CH3CH2OH* dissociation to CH2CH2OH* + H* on CH2CHCH2/Ru(0001) with 2.9 CH2CHCH2 species/nm², 1.02 nm² cell
functional: harmonic transition-state theory on RPBE//rev-vdW-DF2
remark: any barrier to entering the layer is left out
log10(s_r) at 300 °C, with s_r the reactive sticking coefficient without blocking by the layer: -18.5

the reaction Mo(C6H6)(CO)3* → Mo(CO)3* + C6H6* on Mo(110) precovered with 9.1 NH per nm², 1.75 nm² cell
functional: harmonic transition-state theory on r2SCAN+rVV10//rev-vdW-DF2
remark: the same calculation in rev-vdW-DF2 missed its lab check on clean surfaces' barriers; counts from the reactant's rearranged layer; the top may be too high, as its layer is in a higher form than the reactant's; only an estimate, as no saddle converged; may be too fast, as any rise to the separated fragments isn't counted
log10(s_r) at 300 °C, with s_r the reactive sticking coefficient without blocking by the layer: 0.0